product complex of the gas-phase protolysis MnCp2 + HCl → MnCpCl + CpH, sextet; ωB97X-D3(BJ); length of the Mn–C bond that is cleaved in the reaction 2.69 Å; Mayer bond order of the Mn–C bond broken in the reaction 0.36; length of the H–Cl bond that is cleaved in the reaction 4.35 Å; Mayer bond order of the H–Cl bond broken in the reaction 0.00; r(Mn–Cl) for the bond made in the reaction 2.25 Å; manganese-chlorine bond order from Mayer analysis for the bond that the reaction forms 0.88